DFT results

Within HSE06, the (100) surface of Cd4ZnTe5 (Imm2) (9.2 Å film) is found to have an IP of 5.8 eV. the α-H<sub>2</sub>Mg (100) surface (P4<sub>2</sub>/mnm) (film 9.0 angstroms in thickness) was studied in r2SCAN+D3(BJ), where its IP equals 6.4 eV.